DFT results

## amorphous InGaZnO4, O atom (bonded to 2 In and 1 Ga; 2.77 Å from the defect) at interstitial H (charge -1; as H on metal; nearest metals Ga at 1.6 Å, Zn at 2.0 Å, Ga at 2.8 Å, In at 3.0 Å and Ga at 3.3 Å)
HSE06 on r²SCAN geometries results
remark: such values missed their lab check; a learned potential made the glass; usually not the lowest form at this charge; includes a lasting rearrangement of the glass
quadrupole coupling C_Q of ¹⁷O: 4.60 MHz